With optB88-vdW//rev-vdW-DF2, we obtain for the reaction Ru(hfac)2(CO)2* → Ru(hfac)2(CO)* + CO* on Ru(0001) precovered with 13.2 Al per nm² (1.59 nm² cell, hfac: hexafluoroacetylacetonate) (remark: the same calculation in rev-vdW-DF2 missed its lab check on clean surfaces' barriers; the surface itself rearranges; the search may have missed a lower arrangement of the layer) an ETS − E(gas-phase reactant) of -2.77 eV.
With optB88-vdW//rev-vdW-DF2, we obtain for the reaction NH3* → NH2* + H* on Mo(321) precovered with 3.0 (CH3)3CN per nm² (1.67 nm² cell) (remark: the same calculation in rev-vdW-DF2 missed its lab check on clean surfaces' barriers; the layer has a lower arrangement that the search missed; counts from the reactant's rearranged layer; the top may be too high, as its layer is in a higher form than the reactant's; the search may have missed a lower arrangement of the layer; any barrier to entering the layer is left out) an ETS − E(gas-phase reactant) of -0.21 eV.
Calculations on the reaction Rh(CH2CHCHCH2)(Cp)* → Rh(CH2CHCHCH2)* + (Cp)* on Rh(211) precovered with 7.9 NH per nm² (1.78 nm² cell) with RPBE//rev-vdW-DF2 yield an ETS − E(gas-phase reactant) of 2.41 eV.
With RPBE//rev-vdW-DF2, we obtain for the reaction Ir(Me-amd)(CO)2* → Ir(Me-amd)(CO)* + CO* on Ir(111) precovered with 5.0 C2H5 per nm² (1.61 nm² cell, Me-amd: N,N'-dimethylacetamidinate) an ETS − E(gas-phase reactant) of 2.41 eV and a ΔETS relative to the clean surface (gas-phase reference for both) of 3.05 eV.